PBEsol predicts that MgZr2Mo [P4/mmm, #123] has a mean atomic volume of 20 Å³/atom.
PBEsol predicts that InGa3Al2N6 [C222, #21] has a mean atomic volume of 12 Å³/atom.